InGa3Al2N6 (Cm), +1.5% biaxial strain in the (001) plane by DFT (PBE) -> theoretical band gap Eg 1.6 eV
barium strontium palladium oxide BaSrPdO3 (Imm2) by WC -> theoretical band gap Eg 0.3 eV